DFT results

With MACE-MPA-0+D3(BJ) (machine-learned potential), we obtain for WSTe (R3m, No. 160) (R3m site ordering, fraction of unlike pairs = 55%) an energy of formation of -0.4 eV/atom. Calculations on GaIn₂Sb₃ (P3m1, No. 156) with MACE-MPA-0 (machine-learned potential) (remark: without LO-TO splitting) yield a top optical phonon of 191 cm-1.